DFT results

We ran HSE06 (VASP, unrelaxed, k points: 2) on As for Si in the film (site 11, with 6 Ti and 2 Si as neighbours) at a contact of amorphous Ti0.62Si0.38 on Si, sample 2 and found that its energy of segregation from the bulk is -0.74 eV and its change in electron Schottky barrier height is -0.045 eV. We ran r2SCAN (VASP, free layers: 2, k points: 12, layers: 6) on oxygen on a monolayer of Ru on Rh on Ru(0001) at +2% strain and found that its oxygen adsorption energy (θ = 1/4 ML) is -3.32 eV and its ν(O–surface) at 1/4 ML coverage is 463 cm^-1. When oxygen on Pd(111) at -3% strain is calculated with r2SCAN (our DFT code, free layers: 2, k points: 12, layers: 4), the oxygen adsorption energy (θ = 1/4 ML) is -1.33 eV and the differential Ead of O (θ from 1/4 to 1/2 ML) is -0.45 eV. When Al_Si at the a-Ti0.50Si0.50/Si contact (plane 4, site 3, 4 Si neighbours, wide sample 3) is calculated with r2SCAN (our DFT code, unrelaxed, k points: 3), the energy of segregation from the bulk is -0.83 eV and the change in electron Schottky barrier height is 0.283 eV. When oxygen adsorbed on Rh(111) after dosing 1000 L O2 at 250 K is calculated with kinetic Monte Carlo on r2SCAN (VASP, hop ceiling: 8), the oxygen coverage is 0.49 ML. We ran r2SCAN (VASP, unrelaxed, k points: 4) on Ga substituting for Si in atomic plane 5 of the interface between amorphous Ti0.33(Si,Ge)0.67 and Si0.5Ge0.5 (site 1, coordinated by 1 Ge and 3 Si, sample 4) and found that its energy of segregation from the bulk is -0.2 eV and its change in electron Schottky barrier height is 0.877 eV. When a Σ9(114) grain boundary in Mo with substitutional S at the loose site is calculated with r²SCAN, the segregation energy normalised per defect is -1.64 eV, the EGB is 0.87 J/m^2, the grain boundary excess volume is 1.33 Å and the specific resistance is 0.958 fΩ m². We ran BEEF-vdW (Quantum ESPRESSO, free layers: 2, k points: 12, layers: 4) on O* on strained Hf(0001) (ε = +0.7%) and found that its differential O adsorption energy from 1/2 to 1 ML is -5.15 eV. We ran r²SCAN on a (31-40) grain boundary in Ru with C substituted at the large-volume site and found that its grain boundary excess volume is 0.672 Å and its specific resistance is 1.024 fΩ m². When oxygen adsorbed on W(110) after dosing 300 L O2 at 600 K is calculated with kinetic Monte Carlo on the mean of r2SCAN and BEEF-vdW, the oxygen coverage is 1 ML. When a Σ11(113) grain boundary in Rh with O in hole 1 is calculated with r²SCAN, the segregation energy normalised per defect is -1.13 eV, the EGB is -1.00 J/m^2, the grain boundary excess volume is 0.883 Å and the specific resistance is 0.584 fΩ m². When the Σ3(112) grain boundary of iridium with solute O in interstice 1 is calculated with r²SCAN, the grain boundary excess volume is 0.594 Å and the specific resistance is 0.662 fΩ m².